Calculated properties

[r2SCAN+SOC] GdLaO₂Te [I4mm]: Gd orbital moment for magnetization along the c axis = 0.019 μB, orbital magnetic moment of gadolinium with spins along [110] = 0.016 μB
[r2SCAN] IrCuF₆ [P1̄], 193Ir Mössbauer spectrum: ΔE_Q(Ir) = -4.48 mm/s, electric field gradient V_zz at Ir = -28.6 ×10²¹ V/m², EFG asymmetry parameter η at the Ir site = 0.30
[r2SCAN] Sc2ZrCo2 [P4/mbm]: Curie-Weiss temperature θ_CW = 175 K, spin wave (SW) bandwidth W_SW = 403 meV, largest spin-wave velocity = 110 km/s
[r2SCAN+rVV10 shifted to the HSE06 gap] OsOBrCl [Imm2]: n at 589 nm = 3.69
[r2SCAN] low-cristobalite AlPO4 [C2221]: 1D u_rms(Al) at 298 K = 0.098 Å, 1D u_rms(P) at 298 K = 0.095 Å, 1D u_rms(O) at 298 K = 0.136 Å
[r2SCAN] RuW₃Ta₄ [Pmmm]: spectral width of the indefinite-permittivity range = 0.00 eV
[r2SCAN with HSE06 band edges] GaScSr₂O₅ [Ima2], Mg substitutional on Ga, at the defect's most favorable μ limit: defect formation enthalpy with the Fermi energy at midgap = -0.28 eV
[r2SCAN] BiAuPd₆ [P4/mmm], 197Au Mössbauer spectrum: ΔE_Q(Au) = -0.21 mm/s, electric field gradient V_zz at Au = -2.00 ×10²¹ V/m², EFG asymmetry parameter η at the Au site = 0.00
[HSE06 with a spin-orbit shift] MgAl₂Se₄/Bi₂Se₃ vdW heterojunction (remark: unreliable, as it has next to no gap): calculated band gap of the bottom layer = 0.792 eV, calculated band gap of the top layer = 2.101 eV
[r2SCAN] PtRh₃Si₂ [Pmc2₁]: electric field gradient V_zz at Pt = -2.48 ×10²¹ V/m², EFG asymmetry parameter η at the Pt site = 0.44
[r2SCAN] BaCaPdO3 [C2/m]: hole Fröhlich coupling constant = 4.72, polaron binding energy E_p (holes) = 238 meV
[HSE06] Cu₃NaF₈ [C2/m]: calculated minimum vertical gap between the valence and conduction bands = 2.01 eV